At the MACE-MPA-0 (machine-learned potential) level, ordered BaSe0.75S1.25 in No. 1 shows an energy of formation of -1.39 eV/atom.